{"formula": "orthorhombic VSrNO₂", "sg": "#46", "xc": "MS2", "remark": "doubtful: it includes the strain energy of another functional's geometry", "formation energy [eV/atom]": -2.18}
{"formula": "monoclinic InPdAu₄", "sg": "#12", "xc": "DFT-LDA", "formation energy [eV/atom]": -0.17}
{"formula": "Hf2SnGeO8", "sg": "Cmmm", "xc": "DFT-LDA", "remark": "doubtful: it includes the strain energy of another functional's geometry", "formation energy [eV/atom]": -2.93}
{"formula": "rhombohedral Zn₃CdS₂Te₂", "sg": "#160", "xc": "r2SCAN+SOC", "remark": "doubtful: it includes the strain energy of another functional's geometry", "formation energy [eV/atom]": -0.65}
{"formula": "monoclinic Ag₂CuC₃N₃S₃", "sg": "#8", "xc": "r2SCAN+D4", "remark": "doubtful: it includes the strain energy of another functional's geometry", "formation energy [eV/atom]": 0.17}
{"formula": "monoclinic NaO₂F₂", "sg": "#12", "xc": "WC", "formation energy [eV/atom]": -1.06}
{"formula": "orthorhombic CdAsP", "sg": "#24", "xc": "GGA-PBEsol", "formation energy [eV/atom]": -0.05}
{"formula": "orthorhombic LaSi₂Ge₃", "sg": "#44", "xc": "GGA-PBEsol", "formation energy [eV/atom]": -0.31}
{"formula": "BaSr2Sb2", "sg": "P-3m1", "xc": "vdW-DF3-opt1", "formation energy [eV/atom]": -1.10}
{"formula": "YbMn2Sb2", "sg": "P-3m1", "xc": "rVV10", "remark": "not the ground state; doubtful: it relaxed to a cell whose proportions differ from the given one's by over 8%", "formation energy [eV/atom]": -0.10}
{"formula": "PbMg2CdZn2Se6", "sg": "Cm", "xc": "WC", "formation energy [eV/atom]": -0.75}
{"formula": "monoclinic NaK₃S₄O₁₀", "sg": "#6", "xc": "r²SCAN", "formation energy [eV/atom]": -1.68}
{"formula": "A15 Mo₃Ge", "experiment": "formation enthalpy = -21 kJ/mol", "xc": "MS1", "formation energy [eV/atom]": -0.18}
{"formula": "trigonal VSnSe₂Te₂", "sg": "#156", "xc": "LAK", "remark": "doubtful: it includes the strain energy of another functional's geometry", "formation energy [eV/atom]": -0.15}
{"formula": "trigonal Ga₂Ni₂MgLa", "sg": "#164", "xc": "MS-PBEl", "formation energy [eV/atom]": -0.49}
{"formula": "trigonal Sn₂P₂Te₅", "sg": "#164", "xc": "rSCAN", "remark": "doubtful: it includes the strain energy of another functional's geometry", "formation energy [eV/atom]": 0.05}
{"formula": "tetragonal YMg₅", "sg": "#123", "xc": "GGA-PBEsol", "formation energy [eV/atom]": -0.04}
{"formula": "rhombohedral AgK₄Cl₅", "sg": "#166", "xc": "DFT-LDA", "formation energy [eV/atom]": -1.79}
{"formula": "hexagonal ZnPt₃", "sg": "#187", "xc": "HSE", "remark": "doubtful: it includes the strain energy of another functional's geometry", "formation energy [eV/atom]": -0.32}
{"formula": "orthorhombic Sn₃C", "sg": "#44", "xc": "r2SCAN+SOC", "formation energy [eV/atom]": 0.56}
{"formula": "orthorhombic Rh₅WMo₂", "sg": "#38", "xc": "HSE", "formation energy [eV/atom]": -0.27}
{"formula": "orthorhombic Sn₂F₃Br", "sg": "#63", "xc": "SOGGA", "remark": "doubtful: it includes the strain energy of another functional's geometry", "formation energy [eV/atom]": -1.90}
{"formula": "cubic Rb₂SiH₆", "sg": "#225", "xc": "MACE-MPA-0 (machine-learned potential)", "formation energy [eV/atom]": -0.23}
{"formula": "orthorhombic TaInO₄", "sg": "#65", "xc": "GGA-PBEsol", "formation energy [eV/atom]": -2.40}
{"formula": "Sc3YAl2N6", "sg": "P-3m1", "xc": "LAK", "remark": "doubtful: it includes the strain energy of another functional's geometry", "formation energy [eV/atom]": -1.67}
{"formula": "triclinic K₂Sb₂STe₂Se", "sg": "#1", "xc": "PET-MAD-S 1.6 (machine-learned potential)", "formation energy [eV/atom]": -0.72}
{"formula": "Ag3SO4F", "sg": "P-43m", "xc": "GGA-PBEsol", "formation energy [eV/atom]": -0.86}
{"formula": "rhombohedral BiP₃S₂Te₄", "sg": "#160", "xc": "rVV10", "formation energy [eV/atom]": 0.06}
{"formula": "KRbTeSe", "sg": "P3m1", "xc": "PET-OMAD-S (machine-learned potential)", "formation energy [eV/atom]": -0.84}
{"formula": "trigonal Zr₂Hf₂As", "sg": "#164", "xc": "DFT-LDA", "formation energy [eV/atom]": -0.30}
{"formula": "tetragonal TaZrLaO₆", "sg": "#102", "xc": "GGA-PBEsol", "formation energy [eV/atom]": -3.24}
{"formula": "trigonal Hg₃SeTe₂", "sg": "#156", "xc": "r²SCAN", "formation energy [eV/atom]": -0.20}